[r2SCAN+rVV10] a single Cu adatom on Cu(110): distance to the nearest Cu atom (at its lowest site) = 2.32 Å, height above the clean surface's outermost atom (at its lowest site) = 1.10 Å, Bader charge (at its lowest site) = -0.03 e, magnitude of its Hirshfeld spin moment (at its lowest site) = 0.00 μB